Simulation summary

Compound	Functional	Remark	Frequency per pathway of exchange descent at the step edge at 25 °C [s⁻¹]	Frequency per pathway of exchange descent at the step edge at 100 °C [s⁻¹]	Frequency per pathway of exchange descent at the step edge at 250 °C [s⁻¹]	Frequency per pathway of exchange descent at the step edge at 400 °C [s⁻¹]
a single Al adatom at a B step (with a triangular microfacet), with Ge in every second site of its edge, of Al(111)	transition-state theory on r²SCAN+rVV10	this method missed its lab check on barriers; the adatom is metastable, as it's lower once it enters or rearranges the surface; the added element's arrangement is assumed; the prefactor is assumed, and may be tenfold off; only a scale, as the barrier is under 3 kT	1.8e+12	2.2e+12	2.6e+12	2.9e+12
single In adatom at a close-packed step on vicinal Ag(100)	transition-state theory on PBEsol with r²SCAN+rVV10's prefactor	the same calculation in r2SCAN+rVV10 missed its lab check on barriers; the prefactor is assumed, and may be tenfold off	180000	4.9e+06	2.1e+08	1.7e+09